Simulation summary

At the MGGAC level, Mn2NbZr (P4/mmm) (remark: doubtful) shows an average band velocity magnitude at E_F of 4.493 10⁵ m/s.